Computed values

| compound | space group | method | density of states within about 0.2 eV of the Fermi level [states/eV per atom] |
|---|---|---|---|
| PtNiGe2Si2 | R-3m | r2SCAN+SOC | 0.315 |